First-principles data

## (101) surface of α-cristobalite SiO2 with 4.9 Q³ silanols/nm², band of the antisymmetric C-H stretch of CH3 bonded to O (6 modes per cell) at the reacting site after the step O-H* + Si(nPr)(OMe)3 → O-Si(OMe)3* + C3H8, in-plane cell area of 1.6 nm²
DFT-PBEsol results
remark: such values missed their lab check in r2SCAN+rVV10; the product may have lower forms
harmonic wavenumber (intensity-weighted mean): 3035 cm-1